First-principles data

crystal & functional & Hirshfeld charge on the Ir in the first reactant [e] & Cl-Cl distance (reacting bond in the second reactant) [Å] & Cl-Cl Mayer bond order (reacting bond in the second reactant) & Hirshfeld charge on the Cl at the reaction site in the second reactant [e] \\
\hline
gas-phase oxidative addition Ir(C2H4)Cp + Cl2 → Ir(C2H4)CpCl2 & ωB97X-D3(BJ) & 0.16 & 1.98 & 1.10 & 0 \\